Task: estimate the r2SCAN result for the (110) surface of SnSiGe2 (space group I-42d) (4.2 Å film, hydrogen-capped).
Answer: excess energy per unit surface area vs. the bulk and free H2 molecules 0.318 J/m2

Task: estimate the PBEsol result for a (0001) slab of hexagonal-diamond Ge (space group P63/mmc, no. 194) (6.7 Å film with H-terminated surfaces).
Answer: excess energy per unit surface area vs. the bulk and free H2 molecules 0.292 J/m2

Task: estimate the PBE result for a (11-20) slab of trigonal Si2Sn (space group P3m1, no. 156) (4.1 Å film with H-terminated surfaces).
Answer: excess energy per unit surface area vs. the bulk and free H2 molecules 0.156 J/m2

Q: What does AM05 give for a (001) slab of monoclinic ordered Ge0.4Si0.6 (space group C2/m, no. 12) (5.3 Å film with H-terminated surfaces) (remark: doubtful: it includes the strain energy of another functional's geometry)?
A: The excess energy per unit surface area vs. the bulk and free H2 molecules is 0.308 J/m2.

Q: What does PBEsol give for a (11-20) slab of trigonal Ge2Sn (space group P3m1, no. 156) (4.2 Å film with H-terminated surfaces)?
A: The excess energy per unit surface area vs. the bulk and free H2 molecules is 0.345 J/m2.

Task: estimate the MACE-MPA-0 (machine-learned potential) result for a (110) slab of Si (3.9 Å film with H-terminated surfaces).
Answer: excess energy per unit surface area vs. the bulk and free H2 molecules -0.018 J/m2

Task: estimate the PET-OMAD-S (machine-learned potential) result for the (11-20) surface of 2H-SiC (space group P63mc) (6.2 Å film, hydrogen-capped).
Answer: excess energy per unit surface area vs. the bulk and free H2 molecules -0.025 J/m2

Task: estimate the LDA result for a (11-20) slab of rhombohedral ordered Sn0.5Ge0.25Si0.25 (space group R3m, no. 160) (6.4 Å film with H-terminated surfaces) (remark: doubtful: it includes the strain energy of another functional's geometry).
Answer: excess energy per unit surface area vs. the bulk and free H2 molecules 0.199 J/m2

Q: What does MACE-MPA-0 (machine-learned potential) give for a (001) slab of orthorhombic ordered Sn0.5Ge0.5 (space group Pmma, no. 51) (6.2 Å film with H-terminated surfaces)?
A: The excess energy per unit surface area vs. the bulk and free H2 molecules is 0.700 J/m2.

Q: What does PW91 give for a (110) slab of zinc-blende Si0.5Ge0.5 (6.0 Å film with H-terminated surfaces) (remark: doubtful: it includes the strain energy of another functional's geometry)?
A: The excess energy per unit surface area vs. the bulk and free H2 molecules is 0.100 J/m2.

Task: estimate the LDA result for a (11-20) slab of trigonal ordered Si0.5Sn0.5 (space group P3m1, no. 156) (4.3 Å film with H-terminated surfaces) (remark: doubtful: it includes the strain energy of another functional's geometry).
Answer: excess energy per unit surface area vs. the bulk and free H2 molecules 0.019 J/m2

Q: What does LDA give for a (100) slab of orthorhombic GeSi5 (space group Imm2, no. 44) (3.9 Å film with H-terminated surfaces) (remark: doubtful: it includes the strain energy of another functional's geometry)?
A: The excess energy per unit surface area vs. the bulk and free H2 molecules is 0.129 J/m2.

Task: estimate the PBEsol result for a (100) slab of orthorhombic Ge3Si2Sn (space group Pmn21, no. 31) (4.0 Å film with H-terminated surfaces).
Answer: excess energy per unit surface area vs. the bulk and free H2 molecules 0.274 J/m2

Q: What does LDA give for the (100) surface of Si3Ge2Sn (space group Imm2) (6.0 Å film, hydrogen-capped) (remark: doubtful: it includes the strain energy of another functional's geometry)?
A: The excess energy per unit surface area vs. the bulk and free H2 molecules is 0.117 J/m2.

Q: What does PET-OMat-S+D3(BJ) (machine-learned potential) give for a (11-20) slab of trigonal Ge4SiSn (space group P3m1, no. 156) (8.3 Å film with H-terminated surfaces)?
A: The excess energy per unit surface area vs. the bulk and free H2 molecules is 0.335 J/m2.

Task: estimate the r2SCAN result for a (11-20) slab of trigonal ordered Ge0.25Si0.75 (space group P3m1, no. 156) (15.6 Å film with H-terminated surfaces).
Answer: excess energy per unit surface area vs. the bulk and free H2 molecules 0.194 J/m2

Task: estimate the PET-OMat-S (machine-learned potential) result for a (11-20) slab of wurtzite CSn (space group P63mc, no. 186) (7.1 Å film with H-terminated surfaces).
Answer: excess energy per unit surface area vs. the bulk and free H2 molecules -0.300 J/m2

Q: What does PET-OMat-S (machine-learned potential) give for a (10-10) slab of lonsdaleite (C) (space group P63/mmc, no. 194) (8.7 Å film with H-terminated surfaces)?
A: The excess energy per unit surface area vs. the bulk and free H2 molecules is -0.866 J/m2.

Q: What does PET-OMAD-S (machine-learned potential) give for a (0001) slab of hexagonal diamond Sn (7.6 Å film with H-terminated surfaces)?
A: The excess energy per unit surface area vs. the bulk and free H2 molecules is 0.408 J/m2.

Q: What does PET-OMAD-S (machine-learned potential) give for a (10-10) slab of hexagonal ordered Ge0.75Si0.25 (space group P63mc, no. 186) (13.7 Å film with H-terminated surfaces)?
A: The excess energy per unit surface area vs. the bulk and free H2 molecules is 0.241 J/m2.

Task: estimate the r2SCAN result for a (100) slab of orthorhombic ordered Sn0.25Si0.75 (space group Pmma, no. 51) (7.9 Å film with H-terminated surfaces) (remark: doubtful: it includes the strain energy of another functional's geometry).
Answer: excess energy per unit surface area vs. the bulk and free H2 molecules 0.098 J/m2

Q: What does PBEsol give for a (11-20) slab of trigonal ordered Si0.5Ge0.25Sn0.25 (space group P3m1, no. 156) (8.1 Å film with H-terminated surfaces)?
A: The excess energy per unit surface area vs. the bulk and free H2 molecules is 0.208 J/m2.